How well do first-principles methods describe A-type Am2O3?

Density: expt.: 11.77 g/cm³ (α, hexagonal) | calculated: r2SCAN meta-GGA 11.99 g/cm³